S impurity at the Sigma 11 (113) symmetric tilt boundary about [1-10] in fcc Au, substituting on the most open Au site, one solute atom per 0.71 nm²
functional: r²SCAN
remark: this method missed its lab check
segregation energy from a substitutional site in bulk Au (negative if bound): -0.14 eV